DFT results

CrIr in Cmmm, (100) surface, 8.6 Å film by DFT (PBEsol) → net magnetic moment 0.1 μB/atom
Pb₆S₂TeSe₃ in C2 by BEEF-vdW (remark: doubtful: it includes the strain energy of another functional's geometry) → formation energy -0.6 eV/atom
Ga₆Ge₅ in R3̄c, neutral vacant germanium site (Va_Ge) (6-fold site), gallium-rich, 44 atoms/cell by PET-OMAD-S (machine-learned potential) → formation energy 1.2 eV
LaIr₃Ni₂ in P6/mmm, neutral antisite lanthanum on the nickel sublattice (La_Ni), 36-site supercell by r2SCAN meta-GGA → density of states within about 0.4 eV of the Fermi level 0.822 states/eV per atom
SrPt₄P₆ in C2/c, yttrium substitutional on strontium (Y_Sr), 1/4 substitution by HSE06 hybrid DFT → substitution energy 0.0 eV
BiSF(112̄0) surface in P6₃mc, 4.0 Å thick layer by N12 → ionization energy 5.7 eV
Fe₄GaAl₅(110) surface in P4/mmm, 4.1 Å thick layer by PBEsol+SOC → density of states within about 0.2 eV of the Fermi level 0.681 states/eV per atom, largest spin moment on one atom 2.144 μB, largest orbital moment on one atom, in size 0.068 μB
ZnNbF₆ in R3̄ by MVS → calculated band gap 0.0 eV
CoPSe(001) surface in P2₁3, 11.0 Å thick layer by HSE06 hybrid DFT → calculated band gap 1.1 eV
La₃IrPt(110) surface in C2/m, 8.2 Å thick layer by DFT (PBEsol) → surface energy 1.0 J/m2
chalcopyrite CuBSe2 in I-42d, Pt substituting for Cu, 1 in 10 by r²SCAN0 → calculated gap between filled and empty levels 1.679 eV, net spin moment of the cell 1 μB, largest spin moment on one atom 0.499 μB
YIrSi3 in I4mm, (100) surface, 4.2 Å film by DFT-LDA → density of states within about 0.2 eV of the Fermi level 0.595 states/eV per atom